We ran RPBE on diffusion of the Al vacancy along the Σ5 (210)[001] symmetric tilt grain boundary in CsCl-type RuAl (remark: not checked against measurements; not relaxed in its magnetic state) and found that its segregation energy of the defect from the RuAl lattice interior (negative = trapped at the boundary) is -1.03 eV.
We ran r2SCAN meta-GGA on wurtzite-structure AlN containing 8.33 at.% zinc and 8.33 at.% hafnium relative to total cations ((0001)-oriented film at +1% biaxial strain, single Al40Zn4Hf4N48 special quasirandom structure) (remark: not checked against measurements) and found that its a is 3.197 Å and its lattice parameter c is 4.979 Å.
When the band of the symmetric N-H stretch of weakly hydrogen-bonded NH2 bonded to Si (3 modes per cell) at the reacting site after the step N-H* + SiMe3(NMe2) → N-SiMe2(NMe2)* + CH4 on (0001) face of beta-Si3N4 carrying 6.0 NH2 sites and 6.0 NH sites per nm² (1.5 nm² supercell) is calculated with GGA-PBEsol (remark: the product may have lower forms), the mean bond length ⟨r⟩ of the stretching bonds is 1.024 Å.
We ran HSE06 on r2SCAN geometries on SiGe (F-43m) with Al on 3.12% of the Si sites (7.3×10²⁰ cm⁻³) (ordered alloy, periodic array of neutral dopants, at the undoped r2SCAN lattice, no spin-orbit coupling) (remark: not checked against measurements) and found that its carrier group velocity at the Fermi surface divided by that of the pristine host band, corrected for the array's zone folding is 0.99, its spectral weight of the unfolded band at the Fermi surface is 92 %, its Al-derived fraction of the band at the Fermi level E_F is 2.5 % and its projected weight of the undoped band on the atom to be replaced, at the Fermi surface is 1.3 %.
When Nb(CH3)3Cl(a) → Nb(CH3)2Cl(a) + CH3(a) at the Si-terminated NbSi2(10-12) surface is calculated with harmonic transition-state theory on rev-vdW-DF2 (remark: this method missed its lab check on barriers; the path may rise further; the barrier may be too low, as DFT didn't follow the whole path; only an estimate, as no saddle converged), the 200 °C forward rate constant, log10(k/s⁻¹) is 12.0, the 300 °C forward rate constant, log10(k/s⁻¹) is 12.1 and the 400 °C forward rate constant, log10(k/s⁻¹) is 12.1.
We ran r2SCAN+rVV10 on Mg/Sn co-doped rocksalt AlN with 12.5% Mg and 12.5% Sn on the cation sites (stress-free, Al36Mg6Sn6N48 SQS supercell, one configuration) and found that its effective CN of Al is 5.8, its mean interatomic distance from Al to its bonded neighbors is 2.045 Å, its effective CN of Sn is 5.9, its mean interatomic distance from Sn to its bonded neighbors is 2.128 Å, its effective CN of Mg is 5.9 and its mean interatomic distance from Mg to its bonded neighbors is 2.140 Å.
When a Zn atom (bonded to 4 O; 3.46 Å from the defect) at an O vacancy (charge +2; the missing O was bonded to 1 In and 2 Ga; nearest metals In at 2.1 Å, Ga at 2.6 Å, Ga at 2.7 Å, Ga at 2.8 Å and Zn at 3.0 Å) in amorphous InGaZnO4 (a-InGaZnO4) is calculated with r2SCAN meta-GGA (remark: not checked against measurements; a learned potential made the glass; includes a lasting rearrangement of the glass; without the cell's charged background, about 0.2 eV higher per unit of positive charge; with the core hole its sign may differ), the Zn 1s binding energy shift in the initial-state approximation, relative to the Zn mean in the pristine film is 0.18 eV and the ΔE_B(Zn 1s, initial state) with respect to the same site in the defect-free cell is -0.03 eV.
We ran r2SCAN+rVV10//rev-vdW-DF2 on SiBrI3 adsorbed on Si-terminated tetragonal MoSi2(112) (remark: the same calculation in rev-vdW-DF2 missed its lab check on binding energies) and found that its harmonic Gibbs free energy of adsorption at 10 Pa and 200 °C is 0.54 eV, its harmonic Gibbs free energy of adsorption at 10 Pa and 300 °C is 0.80 eV and its harmonic Gibbs free energy of adsorption at 10 Pa and 400 °C is 1.07 eV.
We ran GGA-PBEsol on interstitial B in an Mo(110)-electroded amorphous SiO2 stack with an areal O excess of 1.8 nm⁻² (N = 8.9×10¹³ cm⁻², 1.7 Å from the electrode's outermost plane at interface 1) (remark: one site in one model) and found that its number of electrons donated to the metal gate by the defect, Bader partitioning is 0.58 and its QTAIM atomic charge of B is 1.21 e.
When an O atom (bonded to 2 Ga and 1 Zn at 1.84 to 1.98 Å) in amorphous Ga-Zn oxide (Ga:Zn = 1:1) (defect-free, quenched sample 2) is calculated with r2SCAN meta-GGA (remark: such values missed their lab check; a learned potential made the glass), the electric quadrupole coupling constant C_Q of the O-17 nucleus is 4.50 MHz and the electric-field-gradient (EFG) asymmetry η is 0.17.
We ran HSE06 on r2SCAN geometries on an O atom (neighbours Ga at 1.89 Å (which has 4 O), Zn at 1.97 Å (5 O), Zn at 2.06 Å (4 O), In at 2.63 Å (6 O); 2.02 Å from the defect) at an O vacancy (charge +2; the missing O was bonded to 2 In and 2 Zn; nearest metals Zn at 2.0 Å, In at 2.4 Å, In at 2.4 Å, Zn at 3.0 Å and Ga at 3.4 Å) in a-In–Ga–Zn–O with cation ratio In:Ga:Zn = 1:1:2 (remark: such values missed their lab check; a learned potential made the glass; includes a lasting rearrangement of the glass) and found that its electric quadrupole coupling constant C_Q of the O-17 nucleus is -3.62 MHz and its electric-field-gradient (EFG) asymmetry η is 0.35.
When cyclo[CH2CH2CH2CH2CH2CH2CH2CH]* → cyclo[CH2CH2CH2CH2CH2CH2CHCH]* + H* on Ru(0001) is calculated with r2SCAN+rVV10//rev-vdW-DF2 (remark: the same calculation in rev-vdW-DF2 missed its lab check), the forward activation barrier from the adsorbed reactant is 0.13 eV.